protolytic elimination of CH4 from In(CH3)3 + CH3SH to form In(CH3S)(CH3)2 in the gas phase
functional: transition-state theory with Eckart tunneling on ωB97M-V//ωB97X-D3(BJ)
remark: this method missed its lab check on rates
log10 of the reaction probability per collision (100 °C, high-pressure limit): -11.3
log10 of the reaction probability per collision (200 °C, high-pressure limit): -10.1
log10 of the reaction probability per collision (300 °C, high-pressure limit): -9.3
log10 of the reaction probability per collision (400 °C, high-pressure limit): -8.7

the gas-phase abstraction Nb((CH3)3CN)(N(CH3)2)3 + CH3 → Nb(CH3C(CH2)(CH3)N)(N(CH3)2)3 + CH4
functional: transition-state theory with Eckart tunneling on ωB97M-V//ωB97X-D3(BJ)
remark: not checked against measurements
log10 of the reaction probability per collision (100 °C, high-pressure limit): -10.1
log10 of the reaction probability per collision (200 °C, high-pressure limit): -9.0
log10 of the reaction probability per collision (300 °C, high-pressure limit): -8.1
log10 of the reaction probability per collision (400 °C, high-pressure limit): -7.5

protolytic elimination of H2 from SiH2Cl2 + CH3SH to form SiHCl2SCH3 in the gas phase
functional: transition-state theory with Eckart tunneling on ωB97M-V//ωB97X-D3(BJ)
remark: this method missed its lab check on rates
log10 of the reaction probability per collision (100 °C, high-pressure limit): -29.4
log10 of the reaction probability per collision (200 °C, high-pressure limit): -24.4
log10 of the reaction probability per collision (300 °C, high-pressure limit): -21.1
log10 of the reaction probability per collision (400 °C, high-pressure limit): -18.7

gas-phase protolysis Si(CH3)3(N(CH3)2) + CH3CH2OH → Si(CH3)2(N(CH3)2)(OCH2CH3) + CH4
functional: transition-state theory with Eckart tunneling on ωB97M-V//ωB97X-D3(BJ)
remark: this method missed its lab check on rates
log10 of the reaction probability per collision (100 °C, high-pressure limit): -30.7
log10 of the reaction probability per collision (200 °C, high-pressure limit): -25.6
log10 of the reaction probability per collision (300 °C, high-pressure limit): -22.3
log10 of the reaction probability per collision (400 °C, high-pressure limit): -19.9